DFT results

[HISS] an O vacancy with 2 La in place of Zr and Hf beside it near the interface of orthorhombic Hf0.5Zr0.5O2(100) on amorphous SiO2, 0.7 Å into the orthorhombic Hf0.5Zr0.5O2 from interface 1 (remark: one site in one model; shallow levels aren't counted): stable charge across the gap of orthorhombic Hf0.5Zr0.5O2 = 0.00 e